Simulation summary

[SevenNet-l3i5 (machine-learned potential)] O8Si2SnZr [Cm] (remark: doubtful: the cell and its end members may not have kept one structure): ZrSi3O8–ZrSn3O8 mixing energy (Fmm2 endmembers as reference) = -6.106 meV atom⁻¹